DFT results

At the r2SCAN level, ordered PbS₀.₉Se₀.₁ (space group C2/m) (uniaxially strained by +4.5% along [001], zero transverse strain) (remark: doubtful: the cells may differ in a second way, such as a distortion that only some of them made, so their differences needn't come from the stated change) shows a mean nearest-neighbour distance of 2.922 Å, a minimum first-shell distance around S of 2.895 Å and a distance from sulfur to the furthest atom in its first coordination sphere of 3.247 Å.
According to PBEsol, BaTe₂ (space group I4/mcm) (+2% biaxial strain in (001), no Poisson relaxation) has a mean nearest-neighbour distance of 3.068 Å, a minimum first-shell distance around Te of 2.814 Å and a distance from tellurium to the furthest atom in its first coordination sphere of 2.814 Å.